Li2TiF6 (space group P42/mnm), Fe substituting for Ti, 1 in 4
functional: DFT (r2SCAN)
net spin moment of the cell: 4 μB
largest spin moment on one atom: 3.160 μB

GeSi2N4 (space group Pm), neutral N vacancy (site 5 of 8), 28-atom cell
functional: DFT (PBEsol)
remark: doubtful
net spin moment of the cell: 0.252 μB
largest spin moment on one atom: 0.035 μB

SnC (space group P6_3mc, no. 186), N substitutional on C (site 2 of 3), 1/24 substitution
functional: DFT (r2SCAN)
remark: doubtful: the moment doesn't fit the electron count, so bands are partly filled on this k-mesh
net spin moment of the cell: 0.556 μB
largest spin moment on one atom: 0.074 μB

BaPdF4 (space group I4/mcm), neutral H interstitial, 24-atom cell
functional: PW91
net spin moment of the cell: 1 μB
largest spin moment on one atom: 0.811 μB

AlGa2Sc3N6 (space group P3m1, no. 156), Cd substitutional on Ga (site 1 of 2), 1/6 substitution
functional: DFT (PBE)
remark: doubtful: the moment doesn't fit the electron count, so bands are partly filled on this k-mesh
net spin moment of the cell: 0.750 μB
largest spin moment on one atom: 0.113 μB

TiPBr (space group P3m1, no. 156), Si substitutional on P, 1/9 substitution
functional: DFT (LDA)
remark: doubtful: the moment doesn't fit the electron count, so bands are partly filled on this k-mesh
net spin moment of the cell: 0.852 μB
largest spin moment on one atom: 0.106 μB

In4Se3S (space group P3m1), Br substituting for S, 1 in 4
functional: PBE+D3(BJ)
remark: doubtful: the moment doesn't fit the electron count, so bands are partly filled on this k-mesh
net spin moment of the cell: 0.556 μB
largest spin moment on one atom: 0.036 μB

Y2Te2Se, As substitutional on Te in a sheet, 1/14 substitution
functional: r2SCAN+D3(BJ)-ATM
remark: doubtful: the moment doesn't fit the electron count, so bands are partly filled on this k-mesh
net spin moment of the cell: 0.556 μB
largest spin moment on one atom: 0.116 μB

D019 Ti3Ga (space group P63/mmc), Mn substituting for Ti, 1 in 18
functional: DFT (PBEsol)
remark: doubtful: the moment doesn't fit the electron count, so bands are partly filled on this k-mesh
net spin moment of the cell: 1.325 μB
largest spin moment on one atom: 1.553 μB

Sn3HfS8 (space group Cm, no. 8), neutral vacant S site (site 8 of 8), 24-atom supercell
functional: PBE+D3(BJ)
remark: doubtful
net spin moment of the cell: 0.217 μB
largest spin moment on one atom: 0.032 μB

C, B at a substitutional site in a sheet, 3.12% B doping
functional: DFT (r2SCAN)
remark: doubtful
net spin moment of the cell: 0.500 μB
largest spin moment on one atom: 0.038 μB

LiO (space group P-62m), N substituting for O (site 2 of 2), 1 in 18
functional: MS2
net spin moment of the cell: 1 μB
largest spin moment on one atom: 0.438 μB

CdZnO2 (space group P3m1), N substituting for O (next to 1 Cd and 3 Zn), 25% N
functional: DFT (PBE)
remark: doubtful: the moment doesn't fit the electron count, so bands are partly filled on this k-mesh
net spin moment of the cell: 0.550 μB
largest spin moment on one atom: 0.334 μB

Al2MgO4 (space group Imma, no. 74), Zn substitutional on Al (6-fold site), 1/8 substitution
functional: DFT (PBEsol)
net spin moment of the cell: 0.997 μB
largest spin moment on one atom: 0.127 μB

GaScMgO4 (space group R3m, no. 160), Pb substitutional on Ga, 1/4 substitution
functional: DFT (PBEsol)
remark: doubtful
net spin moment of the cell: 0.099 μB
largest spin moment on one atom: 0.020 μB

LiCr3O8 (space group Pnnm), neutral O interstitial, 48-atom cell
functional: optB88-vdW+U
remark: not the ground state
net spin moment of the cell: 12 μB
largest spin moment on one atom: 2.824 μB